Computed values

DD-r²SCAN predicts that As on N's site next to a vacancy of N in wurtzite GaN (space group P63mc) (net spin 1 μB at charge +2 and 0 μB at charge +1) (remark: one charge is never the lowest (negative U); from an extrapolated curve; such barriers missed their lab check, and real ones can be far lower) has a classical barrier for hole capture at charge state +1 (configuration-coordinate diagram) of 0.00 eV.